r2SCAN+SOC run on intermetallic RuRh4Pt7 in P-3m1, substitutional Pd impurity at the Rh site (site 1 of 2), x_Pd = 6.25% finished: N(E) within ~0.4 eV of EF = 1.416 states/eV per atom
HSE06 run on intermetallic HfNb2Mo3 in P4/mmm, substitutional Zr impurity at the Nb site, 1/8 substitution finished: N(E) within ~0.4 eV of EF = 0.952 states/eV per atom
LDA run on HfNb2B4 in Immm finished: N(E) within ~0.4 eV of EF = 0.181 states/eV per atom
HSE06 run on Pt2Cu3 in P42/m, Ga substituting for Pt, 1 in 12 finished: N(E) within ~0.4 eV of EF = 0.298 states/eV per atom
r2SCAN run on intermetallic CaLa2Bi9 in P4/mmm, neutral native Bi interstitial, supercell of 24 atoms (remark: doubtful) finished: N(E) within ~0.4 eV of EF = 0.443 states/eV per atom
optB88-vdW run on Nb3Au2 in I4/mmm finished: N(E) within ~0.4 eV of EF = 0.672 states/eV per atom
HSE06 run on intermetallic SrHfCu4Al2 in P-6m2, substitutional Au impurity at the Cu site (7-fold site), 1/16 substitution finished: N(E) within ~0.4 eV of EF = 0.353 states/eV per atom
HSE06 run on TiNb2Ru6Al3 in C2/m, Cd substituting for Al (site 2 of 2), 1 in 6 finished: N(E) within ~0.4 eV of EF = 0.439 states/eV per atom
r2SCAN run on InGa2NAs2 in P1 finished: N(E) within ~0.4 eV of EF = 0.064 states/eV per atom
PBEsol run on Zr2Fe3Ge in P63/mmc finished: N(E) within ~0.4 eV of EF = 0.675 states/eV per atom, spin polarization around the Fermi energy = -10.73 %, maximum atom-resolved spin moment = 1.614 Bohr magnetons
r2SCAN run on Zr12O3N in P312 finished: N(E) within ~0.4 eV of EF = 0.539 states/eV per atom, mixing enthalpy with respect to P-31c Zr3O and P-31c Zr3N = -2.479 meV per atom
PBEsol run on As3STe4Y8 in R-3m, neutral S-on-Te antisite (site 1 of 2), supercell of 32 atoms finished: N(E) within ~0.4 eV of EF = 0.375 states/eV per atom
LDA run on AsS2Sb2 in C2/m finished: N(E) within ~0.4 eV of EF = 0.051 states/eV per atom
HISS run on Y8CuAu5Zn2 in I4/mmm finished: N(E) within ~0.4 eV of EF = 0.454 states/eV per atom
PBEsol run on Pt2Te3 in C2/m, Al substituting for Pt (next to 3 Pt and 3 Te), 1 in 12 finished: N(E) within ~0.4 eV of EF = 0.371 states/eV per atom
HSE06 run on lanthanum zinc silicide (La2ZnSi) in P21/m, neutral interstitial C atom, supercell of 32 atoms finished: N(E) within ~0.4 eV of EF = 0.682 states/eV per atom